When Nb11WSi11B (#38) is calculated with DFT-r2SCAN, the E_f is -0.54 eV/atom.
When Ti2ZnBi (#139) is calculated with DFT-r2SCAN, the E_f is -0.04 eV/atom.
When Ti2TaN3 (#194) is calculated with DFT-r2SCAN, the E_f is -1.74 eV/atom.
We ran DFT-r2SCAN on SrScGaGeO6 (P21/c) and found that its E_f is -2.77 eV/atom.
When Ti2VN3 (#194) is calculated with DFT-r2SCAN, the E_f is -1.67 eV/atom.
We ran DFT-r2SCAN on Sc4Hf3N8 (#139) and found that its E_f is -1.93 eV/atom.
When TaO(AsO4) (#92) is calculated with DFT-r2SCAN, the E_f is -2.21 eV/atom.
When Hg2Mo3I8 (#2) is calculated with r2SCAN+rVV10, the E_f is -0.39 eV/atom.
We ran DFT-r2SCAN on K2TeO4 (#62) and found that its E_f is -1.51 eV/atom.
When Na2Ge2O3 (#199) is calculated with PBE0, the E_f is -1.45 eV/atom.
When Zr36In18N19 (P3m1) is calculated with DFT-r2SCAN, the E_f is -1.21 eV/atom.
When B6O (Cmcm) is calculated with DFT-r2SCAN, the E_f is -0.75 eV/atom.
When La3Cu3Bi4 (#220) is calculated with HSEsol, the E_f is -0.85 eV/atom.
We ran r2SCAN+rVV10 on MgZnAs2 (P212121) and found that its E_f is -0.37 eV/atom.
When Hg3Cd8MoS12 (#1) is calculated with r2SCAN+rVV10, the E_f is -0.52 eV/atom.
When (CO2)2(SO3) (#4) is calculated with r2SCAN+rVV10, the E_f is -1.27 eV/atom.
When FeB3 (#11) is calculated with DFT-r2SCAN, the E_f is -0.08 eV/atom.
When CaMgPI (#164) is calculated with DFT-HSE06, the E_f is -1.34 eV/atom.
We ran DFT-r2SCAN on WTc2Si (#8) and found that its E_f is -0.01 eV/atom.
We ran r2SCAN+rVV10 on CoTa2F12·2H2O (#1) and found that its E_f is -2.63 eV/atom.
We ran r2SCAN+U+rVV10 on TaVO5 (#14) and found that its E_f is -2.70 eV/atom.
When AgCu3O4 (Pmmm) is calculated with DFT-r2SCAN, the E_f is -0.61 eV/atom.
We ran r2SCAN+rVV10 on TlRe2O8 (#2) and found that its E_f is -1.55 eV/atom.
We ran DFT-r2SCAN on Sc5Ge2S3 (#12) and found that its E_f is -1.68 eV/atom.
When LiAlSi7C8 (#8) is calculated with r2SCAN+rVV10, the E_f is -0.21 eV/atom.
When MnPo2 (#164) is calculated with r2SCAN+rVV10, the E_f is -0.23 eV/atom.
When Zr2Ni2Cu5 (#12) is calculated with DFT-r2SCAN, the E_f is -0.25 eV/atom.
We ran DFT-r2SCAN on W2Be (#140) and found that its E_f is -0.10 eV/atom.
When Ir3Sn4I2 (#164) is calculated with DFT-r2SCAN, the E_f is -0.21 eV/atom.
When NbRh4Ga3 (P4/mmm) is calculated with DFT-r2SCAN, the E_f is -0.65 eV/atom.
When Cs14Ag7Bi6AuCl42 (#2) is calculated with HSEsol, the E_f is -1.42 eV/atom.
We ran DFT-r2SCAN on YbMg2N2 (#164) and found that its E_f is -0.98 eV/atom.